compound & space group & case & theory & result \\
\hline
Ga₅In₃S₃Se₅ & P3m1, #156 & under biaxial strain of +1.5% in the (0001) plane, other dimensions fixed & r2SCAN+D3(BJ) & E_strain 4.131 meV/atom; half-trace of the in-plane stress tensor (compression negative) 1.696 GPa \\
GeSe₄Sn₃ & Pm, #6 & -1.5% uniaxial deformation along [010] & r2SCAN+rVV10 & E_strain 0.952 meV/atom; axial stress under uniaxial loading (tensile positive) -0.768 GPa \\
Cd₂HfO₄ & C2/m, #12 & under biaxial strain of +2.25% in the (001) plane & optB88-vdW & E_strain 5.833 meV/atom; half-trace of the in-plane stress tensor (compression negative) 2.916 GPa \\
CdCuGaS₃ & Cm, #8 & under biaxial strain of -3% in the (001) plane & r2SCAN & E_strain 11.62 meV/atom; half-trace of the in-plane stress tensor (compression negative) -3.042 GPa \\
AsLiSn & R-3m, #166 & under biaxial strain of -2% in the (10-10) plane & LDA & E_strain 5.043 meV/atom; half-trace of the in-plane stress tensor (compression negative) -1.865 GPa \\
orthorhombic O₄SnW & - & under biaxial strain of +1.5% in the (001) plane & HSE06 & E_strain 2.927 meV/atom; half-trace of the in-plane stress tensor (compression negative) 2.239 GPa \\
BeCdSe2 & Cm & -2.25% biaxial strain in the (010) plane, other dimensions held & mBEEF & E_strain 12.14 meV/atom; half-trace of the in-plane stress tensor (compression negative) -3.783 GPa \\
Rb₄SSe & P4/mmm, #123 & under biaxial strain of -0.5% in the (001) plane & PBEsol & E_strain 0.227 meV/atom; half-trace of the in-plane stress tensor (compression negative) -0.160 GPa \\